Within r2SCAN ΔSCF on r2SCAN+rVV10 geometries, an O atom (in C6H15O3Si; bonded to C and Si; accepting an H bond from O) of reacted Si(OEt)4 (split into C6H15O3Si (on O) and C2H5O (on Si)) on surface of dried amorphous SiO2, with exposed Si atoms under strain and 1.4 free OH per square nanometre (coverage 0.69 per nm²) (remark: not checked against measurements; one small patch, and a learned potential made the glass; the surface is metastable, as it has a lower form; other products may be lower) is found to have an O 1s core-level shift relative to O bonded to C and Si in gas-phase TEOS of 0.62 eV, an initial-state part of the O 1s shift (relative to O bonded to C and Si in gaseous Si(OEt)4) of 1.37 eV and a final-state (screening) part of the O 1s shift (relative to O bonded to C and Si in gaseous Si(OEt)4) of -0.75 eV.

Ga7Co2Mg3 in #15 (r2SCAN structure, axes a < c < b) was studied in r2SCAN+SOC, where its product of bulk resistivity and electron mean free path ρ0λ (constant λ, conductivity averaged over directions) equals 20.9 ×10⁻¹⁶ Ω m².

Nb6 cluster adsorbed on monolayer MoS2 (lowest form found, unreacted with the surface) was studied in HSE06+D3(BJ)//r2SCAN+rVV10 (remark: the same calculation in r2SCAN+rVV10 missed its lab check), where its energy released per atom when isolated adatoms aggregate into the cluster (positive if exothermic) equals 1.91 eV and its average binding energy per atom of the supported cluster, free-atom reference (positive = bound) equals 4.77 eV.

Within r2SCAN-D4//ωB97X-D3(BJ), the gas-phase DI channel e⁻ + PtOBr2 → 2e⁻ + PtBr2⁺ + O (remark: not checked against measurements; a ground state's spin is unsure) is found to have a 0 K thermochemical limit for the reaction of 13.01 eV.

Within rev-vdW-DF2//r2SCAN+rVV10, the reaction MoO2Cl2 → MoO2Cl* + Cl* (dissociative adsorption) on bare hexagonal La2O3(0001) (1.20 nm² cell) (remark: not checked against measurements) is found to have a binding energy before reaction (negative if bound) of -2.21 eV and a ΔE_rxn from the separated reactants to the product of -2.71 eV.

Within B2GP-PLYP-D3(BJ)//ωB97X-D3(BJ), the gas-phase dissociative electron attachment e⁻ + WO2H(OiPr) → WO2(OiPr) + H⁻ (remark: not checked against measurements) is found to have a 0 K thermochemical limit for the reaction of 2.94 eV.

Within BEEF-vdW on rescaled rev-vdW-DF2 geometries, one Sn atom filling a single Si vacancy 3.8 Å beneath the Co/Si-terminated (110) facet of CoSi2 (remark: the same calculation in rev-vdW-DF2 missed its lab check on pure metals) is found to have a substitutional defect formation energy with chemical potentials from solid α-Sn and solid Si of 1.72 eV.

Within PBEsol on r2SCAN geometries, [001](110) slip in AlIr in #221 (remark: not checked against measurements; the true top may lie between two points) is found to have a γus (normal and lateral relaxation) of 778 mJ/m².

Interstitial Mg in diamond cubic Si in #227 (net spin 0 μB at charge +2 and 1 μB at charge +1) was studied in DD-r2SCAN (remark: depends on the cell's size; such values missed their lab check), where its ΔE_rel at q = +2, initial geometry q = +1 equals 0.01 eV, its Huang–Rhys factor in charge state +2, starting from the geometry of charge state +1 equals 0.18, its energy of the effective phonon mode at charge +2, 1D configuration coordinate for the +2/+1 transition equals 32 meV, its ΔE_rel at q = +1, initial geometry q = +2 equals 0.01 eV, its Huang–Rhys factor in charge state +1, starting from the geometry of charge state +2 equals 0.17 and its energy of the effective phonon mode at charge +1, 1D configuration coordinate for the +2/+1 transition equals 32 meV.

Within ωB97X-D3(BJ), gaseous VBr⁺ (quartet, cation of: vanadium monobromide) is found to have a q_Hirshfeld(V) of 1.01 e, a q_Hirshfeld(Br) of -0.01 e, an integrated spin density on the V atom (Hirshfeld partitioning) of 2.98 and an integrated spin density on the Br atom (Hirshfeld partitioning) of 0.02.

Va_Zn-mediated Ca_Zn diffusion in wurtzite ZnO in #186 (path: the lowest for long-range travel within one plane, charge -2) was studied in HSE06 (remark: not checked against measurements), where its diffusion barrier equals 1.23 eV.

Within ωB97M-V//ωB97X-D3(BJ), the gas-phase dissociative electron attachment e⁻ + CrO2H(OiPr) → CrO2H + OiPr⁻ (remark: not checked against measurements; the double hybrid and the other functionals disagree) is found to have a 0 K thermochemical limit for the reaction of 1.79 eV.